- V(AsO₄)F [Cm]: r2SCAN+U+rVV10 (remark: the magnetic order is undecided) magnetic moment per atom 0.14 μB/atom
- Cs₂Cd₃S₆ [C2/c]: r2SCAN+rVV10 magnetic moment per atom 0.00 μB/atom
- Ni2PdSnO5 [P1]: r2SCAN+U+rVV10 (remark: the magnetic order is undecided) magnetic moment per atom 0.22 μB/atom
- Ba₃SnTe [Pnma]: r²SCAN magnetic moment per atom 0.00 μB/atom